Simulation summary

SnSi<sub>7</sub> (P-43m), neutral vacant Si site (next to 3 Si and 1 Sn), 32 atoms/cell by GGA-PBE -> mean outward shift of the defect site's first shell of neighbours -0.346 Å, largest shift of a host atom 1.242 Å
Sn<sub>3</sub>SiGeC<sub>3</sub> (P3m1), freestanding sheet, 1L by rev-vdW-DF2 -> cleavage energy 0.57 J/m²